## CaCuIn₂ [Cmcm], (010) surface, 5.3 Å film
vdW-DF3-opt1 results
remark: doubtful: it includes the strain energy of another functional's geometry
surface formation energy: 0.83 J/m²

## Hf6ZrTi2 [P6/mmm], (11-20) surface, 9.7 Å film
HSEsol results
remark: doubtful: it includes the strain energy of another functional's geometry
surface formation energy: 2.13 J/m²

## Rh₆CuAl₅ [Cmmm], (010) surface, 12.6 Å film
GGA-PBEsol results
surface formation energy: 2.34 J/m²

## KIO₂F₂ [Pca2₁], (100) surface, 8.3 Å film
r²SCAN+D4 results
surface formation energy: 0.31 J/m²